ordered W0.1Mo0.9 in P4/mmm, #123, (110) face, 6.6 Å film by HSE06 -> work function 4.81 eV
TiZr2Se6 in P-31m, #162, atomically thin sheet, 2 layers by HSE06+D3 -> mean distance to the nearest neighbour 2.592 Å, height between the outermost atoms 9.402 Å, mean spacing of the layers 6.306 Å
Ag7Cu2 in P-31m, #162 by MACE-MPA-0 (machine-learned potential) -> formation energy 0.07 eV/atom
GaMnCu2Se4 in I-42m, #121, Ga-site Zn, 1 in 4 by PBEsol -> density of states within about 0.4 eV of the Fermi level 0.365 states/eV per atom, spin polarisation near the Fermi level 67.99 %, net spin moment of the cell 15 μB, largest spin moment on one atom 3.792 μB
NiPtCoFe in I-4m2, #119, (100) face, 7.3 Å film by r²SCAN+rVV10 (remark: doubtful: it includes the strain energy of another functional's geometry) -> surface energy 2.74 J/m2
AgBrCl in Cm, #8, atomically thin sheet, 2 layers by rVV10 -> density of states within about 0.2 eV of the Fermi level 0.703 states/eV per atom
Ga2In2Ca in I4/mmm, #139, neutral native Ca interstitial, 25-atom cell by LDA -> density of states within about 0.4 eV of the Fermi level 0.406 states/eV per atom
Ti4MoNi in P4/mmm, (110) surface, 8.7 Å film by r²SCAN -> density of states within about 0.2 eV of the Fermi level 1.258 states/eV per atom